Simulation summary

As₂In₃Sb (I4̄m2) by DFT-PBE → lowest zone-centre optic mode frequency (negative when imaginary) 41.28 cm⁻¹
MoNi₃Pt₂Si₆ (P4mm) by SevenNet-l3i5 (machine-learned potential) → lowest zone-centre optic mode frequency (negative when imaginary) 56.73 cm⁻¹